Computed values

- ordered GeSe0.5S0.5(101) slab [P21/m], top layer Ge, then Ge: r2SCAN+rVV10 outward shift δz of outer Ge atoms with respect to mid-slab -0.74 Å
- BaSr2AlO4F [I4/mcm], (112) surface, ending in half a plane of Ba2Sr2O2 over 2 O: DFT-r2SCAN outward shift δz of outer O atoms with respect to mid-slab -0.17 Å, outward shift δz of outer Sr atoms with respect to mid-slab -0.18 Å, outward shift δz of outer Ba atoms with respect to mid-slab -0.26 Å
- Al3La2MgPd4(112) slab [P-4m2], top layer Al, then Pd: DFT-r2SCAN outward shift δz of outer Al atoms with respect to mid-slab -0.17 Å
- ordered Mg0.5Hg0.5O(11-26) slab [R-3m], top layer O, then MgHg: DFT-r2SCAN outward shift δz of outer O atoms with respect to mid-slab -0.11 Å
- La2MgIrO6 [P21/c], (11-3) surface, ending in O over 3 O: DFT-r2SCAN outward shift δz of outer O atoms with respect to mid-slab -0.21 Å
- Mn2O(BO3) [P21/c], (12-1) surface, ending in O over O, O and 2 O: r2SCAN+U outward shift δz of outer O atoms with respect to mid-slab -0.44 Å
- PdScY(100) slab [Pnma], top layer Pd, then Sc: DFT-r2SCAN outward shift δz of outer Pd atoms with respect to mid-slab -0.43 Å
- InSe3Si(0001) slab [P-31m], top layer 3 Se, then Si: r2SCAN+rVV10 outward shift δz of outer Se atoms with respect to mid-slab 0.00 Å